Calculated properties

At the r²SCAN level, AlSc₂N₃ in C2/m (C2/m order with 50% unlike pairs) shows a volume of 10.5 Å³/atom.
At the PBE+D3(BJ) level, W₂Hf₂S₇Se in Pm shows a volume of 19.4 Å³/atom.